Calculated properties

r2SCAN predicts that a neutral C_N center in tetragonal TiHf3C2N2 in P4/mmm (32-atom simulation cell) has a mean outward shift of the defect site's first shell of neighbours of -0.026 Å and a largest shift of a host atom of 0.099 Å.

r2SCAN gives a neutral V_Sc center in tetragonal NbScGe in I4/mmm (30-atom simulation cell) a mean outward shift of the defect site's first shell of neighbours of 0.000 Å and a largest shift of a host atom of 0.064 Å.

r2SCAN gives a neutral V_Y center (13-fold site) in hexagonal Y8Te in P-62m (27-atom simulation cell) a mean outward shift of the defect site's first shell of neighbours of 0.001 Å and a largest shift of a host atom of 0.228 Å.

r2SCAN gives a neutral Pt vacancy in PtAu3 in C2/m (32-atom cell) a mean outward shift of the defect site's first shell of neighbours of -0.035 Å and a largest shift of a host atom of 0.049 Å.